Simulation summary

| formula | space group | case | theory | remark | result |
|---|---|---|---|---|---|
| alpha-quartz GeO2 | P3121 | F on O's site next to Hf on Ge's site, charge +1 | r2SCAN | such values missed their lab check | defect-induced change in the 1s binding energy of one oxygen atom 3.6 Å from the center of the defect (initial-state model, relative to the perfect crystal) 1.72 eV; defect-induced change in the 1s binding energy of one oxygen atom 3.8 Å from the center of the defect (initial-state model, relative to the perfect crystal) 1.58 eV; O 1s binding energy shift from the defect-free crystal in the initial-state approximation, for one atom 4.1 Å from the defect centre (lower value of 2 site types at this distance) 0.47 eV; initial-state ΔE_B(O 1s) w.r.t. perfect crystal (one atom at r = 4.1 Å from defect center, higher-valued of 2 site types at this r) 0.68 eV; defect-induced change in the 1s binding energy of one oxygen atom 4.2 Å from the center of the defect (initial-state model, relative to the perfect crystal) 0.37 eV; defect-induced change in the 1s binding energy of one oxygen atom 4.3 Å from the center of the defect (initial-state model, relative to the perfect crystal) 0.46 eV |
| stibnite antimony trisulfide | - | Ga_Sb, Wyckoff position 4c, coordinated by 5 S at an average distance of 2.70 Å | HSE06 | - | nearest-neighbour distance d_NN of Ga (neighbour: S), charge 0 2.26 Å; distance of the Ga atom from the lattice site, charge 0 0.66 Å; nearest-neighbour distance d_NN of Ga (neighbour: S), charge -2 2.69 Å; distance of the Ga atom from the lattice site, charge -2 0.32 Å |
| α-cristobalite SiO2(101) with 4.9 single silanols per nm² | - | band of the O-H stretch of OH bonded to Si and Y (one mode per cell) at the reacting site before the step Y-O-H* + HfCl4 → Y-O-HfCl3* + HCl (earlier: YCp3 binds at O-H and loses Cp as CpH, then H2O replaces the grafted group's Cp with OH, releasing CpH (twice)), 1.6 nm² cell | r2SCAN+rVV10 | not checked against measurements; one OH had gained or lost an atom beforehand, which the equation doesn't show; noisy force constants | out-of-plane IR intensity per cell 32 km/mol |
| B on Si's site with added H near the interface of SiO2 on Si(001) (model 2) | - | 2.8 Å into the Si from interface 1 | r2SCAN | one site in one model; includes a wider rearrangement of the stack; not checked against measurements | ΔE_pass (molecular H₂ reference, E_F at Si midgap, negative if exothermic) 0.33 eV |
| borophosphosilicate glass with three B and two P to 14 Si (modelled as Si28B6P4O75) | - | reaction B-O + H2S → B-SH + H-O of one molecule with one B-O bond, at one 1.38 Å bond picked as typical, with the attacked B bonded to 3 O, and the leaving O to 1 B and 1 P at an angle of 142° to the bond | rev-vdW-DF2 on r2SCAN+rVV10 geometries | barely checked against measurements; the glass is a bond-switching model; probably about 0.2 eV too low, to judge by coupled cluster on molecules | ΔE‡ (relative to the separated gas molecule and glass) 1.77 eV; activation barrier ΔE‡ referenced to the molecule's most stable precursor state at the bond 1.84 eV |
| bare amorphous InGaZnO4 | - | one impact of a neutral 25 eV Ar atom, incident along the normal, on a line that passes 1.57 Å from Ga 1.9 Å below the top and 1.76 Å from O 2.2 Å below the top, slab at 0 K, depths below the host's highest atom, negative above it | r2SCAN molecular dynamics | one trajectory, not a mean; a learned potential made the glass | depth of the impinging particle after 1.2 fs of simulation time -1.72 Å; depth of the impinging particle after 7.1 fs of simulation time -1.07 Å; depth of the impinging particle after 13 fs of simulation time -0.42 Å; depth of the impinging particle after 19 fs of simulation time 0.23 Å; depth of the impinging particle after 25.1 fs of simulation time 0.87 Å; depth of the impinging particle after 30.3 fs of simulation time 1.38 Å |
| amorphous In-Ga oxide (In:Ga = 1:1) | - | O atom (bonded to 2 In and 1 Ga at 1.88 to 2.13 Å), defect-free, quenched sample 7 | r2SCAN | such values missed their lab check; a learned potential made the glass | oxygen-17 quadrupolar coupling C_Q 6.48 MHz; asymmetry parameter η of the electric field gradient tensor 0.51 |
| gas-phase ligand-exchange reaction WO₂Cl₂ + In(CH₃)₃ → WO₂(CH₃)Cl + In(CH₃)₂Cl | - | - | PW6B95-D3(BJ)//ωB97X-D3(BJ) | not checked against measurements; DFT didn't confirm the whole path; a lower saddle may exist; part of the path wasn't followed, so the barrier may be higher | singlet TS enthalpy at 298 K with respect to the isolated reactants -15.3 kJ mol⁻¹ |
| interstitial H in amorphous In-Mg oxide (In:Mg = 5:1) | - | - | DD-PBE0 + transition-state theory with r2SCAN prefactors | a learned potential made the glass; the activation energy is too high, to judge by measurements on In-Ga-Zn oxides | sample-to-sample spread (σ) of the diffusion activation energy E_a, q = +1, over 100–400 °C 0.27 eV |
| indium gallium oxide (amorphous, 1 In per 2 Ga) | - | O atom (bonded to 3 Ga; 2.28 Å from the defect) at an O vacancy holding two H (charge 0; as two H on metals; the missing O was bonded to 3 Ga; nearest metals Ga at 1.9 Å, Ga at 2.3 Å, Ga at 2.7 Å, Ga at 3.0 Å and Ga at 3.3 Å) | r2SCAN | such values missed their lab check; a learned potential made the glass; includes a lasting rearrangement of the glass | oxygen-17 quadrupolar coupling C_Q 5.61 MHz; asymmetry parameter η of the electric field gradient tensor 0.46 |
| 4H-silicon carbide | - | Al_Si–Al_Si pair, 4H, charge 0, S = 1, kk configuration (both on quasi-cubic Si sites), approximately Cs symmetry | PBEsol on HSE06 geometries | the ground state is unsure; probably depends on the cell's size | N↑ − N↓ summed over all Al atoms 0.05 electrons; N↑ − N↓ summed over all C atoms 1.81 electrons; N↑ − N↓ summed over all Si atoms 0.14 electrons |
| c-silicon | - | Au_Si–Crᵢ pair, spin-polarized, total moment 3 μB at charge state 0 and 4 μB at charge state -1 | DD-r2SCAN | such values missed their lab check | emission linewidth at 0 K for hole capture by the -1 charge state 0.10 eV |
| amorphous SiBCN containing 8 atomic percent hydrogen (modeled as Si₂₈B₂₄N₅₄C₈H₁₀) | - | reaction Si-C + CH3OH → Si-OCH3 + H-C of one molecule with one Si-C bond, at a typical Si–C linkage of 1.9 Å, target Si bonded to 3 N and 1 C, leaving C to 2 B and 2 Si, with Si–C–X angles of 99°, 107° and 119° | transition-state theory on r2SCAN+rVV10 | not checked against measurements; the glass is a bond-switching model; other bonds change too; this glass's gap and easiest reactions may be those of defects; the highest of 2 saddles; includes the molecule's move from another atom, where it may react more easily; no tunnelling or back reaction | lg k at 400 °C (rate constant k in s⁻¹, reactant molecule already beside the bond) -41.6; lg k at 900 °C (rate constant k in s⁻¹, reactant molecule already beside the bond) -18.7 |
| Si on Ga's site with added H near the interface of Al2SiO5 on GaN(0001) | - | at a depth of 3.5 Å in GaN, measured from interface 1 between its Ga face (0001) and Al₂SiO₅ | HISS | one site in one model; a metastable level in HSE06; the passivant doesn't stay bonded at the defect; the same calculation in HSE06 missed its lab check | trap energy E_T − E_V for the +1/0 transition, with respect to the GaN valence band 1.68 eV |
| monoclinic HfO2 | P21/c | Lu on Hf's site next to Si on Hf's site, charge 0, spin 1/2, about C1 symmetry, nucleus: Hf with 7 O at 2.02 to 2.32 Å, 2.11 Å from the atom with the most spin | DD-PBE0 on HSE06 geometries | a lower, rearranged state exists; the isotropic part lacks core polarization | isotropic hyperfine coupling constant of ¹⁷⁷Hf -9.39 MHz; ¹⁷⁷Hf anisotropic hyperfine parameter b (A∥ = a + 2b) 0.71 MHz |
| Ni in place of one Al atom 5.7 Å below the Al-terminated NiAl(100) surface | - | - | rev-vdW-DF2 | this method missed its lab check on pure metals; the clean slab may be magnetic | energy change on replacing one Al with Ni (solid Al and ferromagnetic solid Ni reservoirs) 1.05 eV |
| indium gallium oxide (amorphous, 3 In per 1 Ga) | - | O atom (bonded to 2 In and 1 Ga; to 2 In and 2 Ga without the defect; 2.48 Å from the defect) at an O vacancy with one H 3.7 Å away (charge -1; as H on metal; the missing O was bonded to 2 In and 1 Ga; the metals nearest to the vacant site are In at 2.0 Å, In at 2.0 Å, In at 3.4 Å, In at 3.4 Å and In at 3.5 Å) | HSE06 on r2SCAN geometries | such values missed their lab check; a learned potential made the glass; metals trap two of the electrons, and in HSE06 such forms are almost never as stable as charge +1 | oxygen-17 quadrupolar coupling C_Q 4.57 MHz |
| surface reaction Hf(NH)Cl(ads) + H(ads) → Hf(NH)(ads) + HCl(ads) on Hf/N-terminated HfN(100) | - | - | harmonic transition-state theory on rev-vdW-DF2 | this method missed its lab check on barriers; freeing the products takes more than this barrier; the path's real top is probably higher; only an estimate, as no saddle converged; a reactant or product has no intact minimum | log10 k_fwd (s⁻¹ per site, unit coverages) at 200 °C -17.6; log10 k_fwd (s⁻¹ per site, unit coverages) at 300 °C -12.0; log10 k_fwd (s⁻¹ per site, unit coverages) at 400 °C -8.0 |
| C interstitial (C_i) near the interface, nitrided SiO₂ on 4H-SiC polar faces | - | 5.9 Å into the 4H-SiC from interface 1, the Si face, (0001), of 4H-SiC against nitrided SiO2, bonded to 1 C + 2 Si at charge +2, bonded to 1 C + 3 Si at charge -2, Fermi level at the VBM of 4H-SiC, against graphite | HISS | one site in one model; its rebonding leaves an atom further out short of a bond; not checked against measurements | E_form(q = -1) 9.39 eV; E_form(q = -2) 12.36 eV |
| zircon (ZrSiO₄) | - | N_O–Y_Zr pair, lowest-energy configuration for each charge state | DD-r2SCAN | the pair may not be bound; the supercell may bias an open shell's anisotropy; not checked against measurements | linear strain dependence of the formation energy under in-plane biaxial tension on (001), defect charge -1, Fermi level pinned at the valence band edge -209 meV/%; strain sensitivity of the defect formation energy under [100] uniaxial tensile stress, signed minimum over orientations (q = -1, Fermi level at VBM) -124 meV/%; formation energy change per unit tensile strain under [100] uniaxial stress, highest value over orientations, q = -1, E_F at the valence band maximum -75 meV/% |
| the aqueous cleavage of the Sn-O bond of Sn(OH)3-OSn(OH)3 (a cluster model of SnO2) by F⁻ | - | 6 further explicit waters, etchant at 1 mol/L, a path on which the metal first binds the new group | ωB97M-V/C-PCM//B3LYP-D4 | this method missed its lab check; rough, as its top isn't a saddle; the metal has fewer neighbors than in many solids, so may react far more easily than its film; the metal may hold too few waters; ωB97M-V's barriers on metals are below measured ones; forms with a further bridge, which can be much lower, were left out | Gibbs free energy barrier at 25 °C (largest rise from the reactants or any preceding minimum) 49.9 kJ mol⁻¹; log10(k_Eyring/s⁻¹) per bond at 25 °C with 1 mol/L etchant 4.1 |
| an O vacancy with added H and F near the interface of monoclinic HfO2(001) on amorphous SiO2 | - | 0.7 Å into the monoclinic HfO2 from interface 1 | HSE06 | one site in one model | net spin polarization N↑ − N↓ in charge state +1 1 μ_B; largest Hirshfeld atomic magnetic moment, on Hf, in charge state +1 0.36 μ_B |
| an O vacancy near the interface of Al2O3 on Al0.25Ga0.75N(0001) | - | 3.1 Å into the amorphous Al2O3 from interface 1, the Ga face, (0001), of Al0.25Ga0.75N against Al2O3, at a site bonded to 3 Al | HSE06 | one site in one model; a metastable level; not converged with the cell's size; a lower structure may be missing; this method missed its lab check; includes rebonding | E_T,vert(+1→+2) − E_V(Al₀.₂₅Ga₀.₇₅N) 0.69 eV; lattice relaxation energy following the vertical +1 → +2 transition 2.70 eV; ΔQ (+2/+1) 13.3 amu^½ Å |
| In-Ga-Zn oxide (amorphous, 3:2:1 metal atomic ratio) | - | O atom (bonded to 1 In and 2 Ga; 3.44 Å from the defect) at interstitial H (charge +1; as a hydroxyl; nearest metals In at 2.5 Å, Zn at 2.5 Å, Zn at 2.8 Å, In at 2.9 Å and In at 3.0 Å) | r2SCAN | such values missed their lab check; a learned potential made the glass | oxygen-17 quadrupolar coupling C_Q 5.46 MHz; asymmetry parameter η of the electric field gradient tensor 0.54 |
| P42/nmc tetragonal ZrO₂ containing 6.25% germanium and 6.25% tin on the metal sites | - | zero stress, one Zr₂₈Ge₂Sn₂O₆₄ special quasirandom structure (SQS) | LDA | not checked against measurements; the cell is held, and may deform if free | average ion-clamped dielectric constant ε_∞ 5.48 |
| ZB indium phosphide | - | P_In–Sn_In pair, lowest-energy configuration for each charge state | HSE06 | the pair may not be bound | ε(+3/+2) − E_v 0.53 eV |
| B at a Σ = 19 (116)[11̄0] symmetric tilt GB in body-centred cubic W | - | best interstitial site found, one segregated atom per 0.62 nm² of boundary plane | r2SCAN | this method missed its lab check | segregation energy from interstitial solution in bulk tungsten (negative when the solute is bound) -4.09 eV |
| GaAs(110), with one OH on each top Ga and one H on each top As | - | C atom (in C2H5Zn; bonded to 2 H, C and Zn) of the adsorbed product of the step O-H* + ZnEt2 → O-ZnEt* + C2H6, coverage 0.74 per nm² | HSE06 ΔSCF on r2SCAN+rVV10 geometries | its lab check passed, but had no case like this; the surface is metastable, as it has a lower form; the product may have lower forms | C 1s BE (vs. E_vac of the adsorbate-free surface, one-point calibration to experiment) 288.25 eV |
| amorphous Si3N4 with 4.3 NH2 and 4.3 NH per nm² | - | etch step (*N)SiF3 + HF(g) + H2O(g) → *NH + H2O(g) + SiF4(g) (HF breaking the last Si-N back bond, with H2O as the proton's relay; once the site has reacted with 2 HF), at the Si that starts bonded to F at 1.57, F at 1.58, F at 1.59 and N at 1.68 Å, whose 1.68 Å bond breaks, 1.16 nm² cell | r2SCAN+rVV10 | not checked against measurements; its edge-sharing tetrahedra may be unusually reactive; one patch of a glass that a learned potential made; one site of one small amorphous model; the reference surface relaxed to a lower form; the surface is metastable, as it has a lower form | ΔE_rxn with reactants and products at infinite separation -0.77 eV |
| (1̄11) HfF₄ surface | - | reaction Hf* + 4 F* + 4 Zn(C2H5)2(g) → Hf vacancy + Hf(C2H5)4(g) + 4 ZnF(C2H5)(g) at a top Hf atom (originally bonded to 6 F), lateral cell area of 1.78 nm² | r2SCAN+rVV10 | this method missed its lab check on which materials etch | overall reaction energy per removed atom 7.84 eV |
| shorted capacitor of wurtzite Al0.67Sc0.33N (0001) on Mo(110) and under Ru(0001) | - | 8 cation planes thick, ordered alloy with zigzag chains of the rarer cation, bcc Mo and hcp Ru strained to fit the film, abrupt single-domain model, at the bottom electrode | TASK on r2SCAN+rVV10 geometries | the same calculation in r2SCAN+rVV10 missed its lab check; includes any change in the interface's bonding | ferroelectric modulation of the electron barrier height (polarisation away from minus towards the electrode) -0.32 eV |
| gas-phase dissociative electron attachment e⁻ + Mo(CO)5(NMe3) → Mo(CO)4(NMe3)⁻ + CO | - | - | r2SCAN-D4//ωB97X-D3(BJ) | not checked against measurements | thermodynamic threshold energy at 0 K 0.33 eV |